DFT results

Formula  Symmetry  System  Functional  Remark  Result
Y2AgSn  Amm2, no. 38  -  LDA  -  density of states within about 0.2 eV of the Fermi level 0.800 states/eV per atom; mean Fermi velocity 2.731 10⁵ m/s; Drude plasma energy (mean over directions) 2.501 eV; resistivity times mean free path, ρλ (mean over directions) 27.74 10⁻¹⁶ Ω m²
Al5P4As  R3m  -  PBEsol  -  bulk modulus 84 GPa
BeMg4SSe4  R3m, no. 160  -  r2SCAN  -  electron effective mass 0.23 electron masses
Rb3GaH6  Fm-3m  -  PET-OMat-S (machine-learned potential)  without LO-TO splitting  highest zone-center phonon 1456 cm⁻¹
K2PbI4  C2/m, no. 12  -  MACE-MPA-0 (machine-learned potential)  without LO-TO splitting  highest zone-center phonon 116 cm⁻¹
In3SbTe2  Immm, no. 71  under an applied pressure of 0.5 GPa  WC  -  calculated band gap 0.00 eV
SiSn  P63mc, no. 186  under an applied pressure of 1 GPa  PBEsol  -  lowest optical phonon at the zone centre (negative if imaginary) 41.57 cm⁻¹; mean lattice thermal conductivity at 300 K 56.57 W/(m K); lattice thermal conductivity across the c axis at 300 K 59.37 W/(m K); lattice thermal conductivity along the c axis at 300 K 50.96 W/(m K); mean lattice thermal conductivity at 300 K with a single isotope of each element 65.71 W/(m K)
CoFeSb  P4/nmm, no. 129  -  PBEsol  -  density of states within about 0.2 eV of the Fermi level 1.147 states/eV per atom; spin polarisation near the Fermi level -39.03 %; shear modulus (Hill average) 53.16 GPa; Young's modulus (Hill average) 137.8 GPa; elastic constant C11 143.8 GPa; elastic constant C12 75.50 GPa
Cs2BaCaZnSe4  Cm  +3% biaxial strain in the (010) plane  r2SCAN  -  volume 38.2 Å³ per atom
Fr5CuO2Te  P4/mmm  -2% biaxial strain in the (110) plane  HISS  -  volume 38.7 Å³ per atom
TiIrRh2  P4/mmm, no. 123  -  SOGGA  -  density of states within about 0.4 eV of the Fermi level 0.821 states/eV per atom
rock-salt ZrN  Fm-3m, no. 225  (111) biaxial strain, ε = -2.4%  HSE06  -  lowest optical phonon at the zone centre (negative if imaginary) 528.2 cm⁻¹
HBr phase III  Cmc21, no. 36  under an applied pressure of 1 GPa  r2SCAN+D3(BJ)  -  lowest optical phonon at the zone centre (negative if imaginary) 56.17 cm⁻¹
ZrVS4  P2/m, no. 10  -  HSE06+D3(BJ)  -  magnetic moment 0.17 μB per atom
Zr2PdAl3  R-3m, no. 166  [1-100] axis strained uniaxially by -1.5%  LDA  -  density of states within about 0.2 eV of the Fermi level 1.012 states/eV per atom
Mg4GeSiO8  P3m1  on the lattice of Mg4SnSiO8  RS-DDH  -  calculated smallest direct gap 7.159 eV
Cu5InTe  P4/mmm, no. 123  using the Ni5InTe cell parameters  PBEsol  -  calculated band gap 0.00 eV
MnCrB2  Amm2, no. 38  using the WCrB2 cell parameters  WC  -  magnetic moment 0.62 μB per atom
delafossite PdCoO2  -  (10-10) biaxial strain, ε = -1.6%  PET-OMat-S (machine-learned potential)  -  lowest optical phonon at the zone centre (negative if imaginary) 155.7 cm⁻¹
Bi3GaO  Pm-3m, no. 221  -  r2SCAN  -  lattice constant a 4.963 Å; density 9.681 g/cm³; mean distance to the nearest neighbour 2.687 Å; mean distance from Bi to its 2 nearest neighbours 2.481 Å
B2NP  I-42d  -  PBEsol  -  calculated smallest direct gap 2.208 eV
TiIrCoGe  I-4m2, no. 119  [001] axis strained uniaxially by +1%  r2SCAN  without LO-TO splitting  highest zone-center phonon 299 cm⁻¹
Sn2TaSe4Te2  C2/m, no. 12  -  rVV10  -  lattice constant a 14.04 Å; lattice constant b 3.820 Å; lattice constant c 9.635 Å; density 6.442 g/cm³; mean distance to the nearest neighbour 2.727 Å; β of the conventional cell 99.28 °
MgHgZnSe3  Cm, no. 8  -  PET-OMAD-S (machine-learned potential)  -  formation energy -0.68 eV per atom